Calculated properties

According to PBEsol ΔSCF on r²SCAN+rVV10 geometries, a C atom (bonded to 3 H and C; C-C 1.54 Å; one of 2 alike) of intact adsorbed AlEt3 on fluorinated m-HfO2(-111) slab with 18.3 F atoms per nm² of surface (adsorbate coverage of 0.76 per nm²) (remark: not checked against measurements; the surface is metastable, as it has a lower form; partly dissociated, with a bond stretched by over 18%; a bond of the surface opens) has a core-level C 1s binding-energy shift (relative to C bonded to 3 H and C in gaseous AlEt3) of -0.07 eV.

According to r²SCAN ΔSCF on r²SCAN+rVV10 geometries, a C atom (in C6H18HfN3; bonded to 3 H and N; one of 6 alike) of the adsorbed product of the step N-H* + Hf(NMe2)4 → N-Hf(NMe2)3* + HNMe2 on amorphous Si3N4 with 4.3 NH2 and 4.3 NH per nm² (coverage 0.86 per nm²) (remark: not checked against measurements; one small patch, and a learned potential made the glass; the surface is metastable, as it has a lower form; the product may have lower forms) has a core-level C 1s binding-energy shift (relative to C bonded to 3 H and N in gaseous Hf(NMe2)4, a mean over 8 such atoms) of -1.00 eV, an initial-state part of the C 1s shift (relative to C bonded to 3 H and N in gaseous Hf(NMe2)4, a mean over 8 such atoms) of -0.16 eV and a final-state (screening) part of the C 1s shift (relative to C bonded to 3 H and N in gaseous Hf(NMe2)4, a mean over 8 such atoms) of -0.84 eV.

At the HSE06 ΔSCF on r²SCAN+rVV10 geometries level, a C atom (in C10H29N4Ta; bonded to 3 H and N; one of 6 alike) of reacted Ta(NtBu)(NMe2)3 (turned into C10H29N4Ta (with H2 from the slab, on O)) on (101) surface of α-cristobalite SiO2 with a single-silanol density of 4.9 nm⁻² (adsorbate coverage of 0.61 per nm²) (remark: not checked against measurements; other products may be lower) shows a core-level C 1s binding-energy shift (relative to C bonded to 3 H and N in gaseous Ta(NtBu)(NMe2)3, a mean over 6 such atoms) of 0.65 eV.

At the HSE06 ΔSCF on r²SCAN+rVV10 geometries level, a C atom (in a molecule with no bond to the surface; bonded to H and 2 C; one of 5 alike) of intact adsorbed benzaldehyde on hydroxylated α-Al2O3(0001) surface with 15.3 bridging OH groups per nm² (adsorbate coverage of 0.73 per nm²) (remark: not checked against measurements; less sure, as electrons probably drifted into a level that the hole pulls down) shows a core-level C 1s binding-energy shift (relative to C bonded to H and 2 C in gaseous benzaldehyde, a mean over 5 such atoms) of -1.07 eV.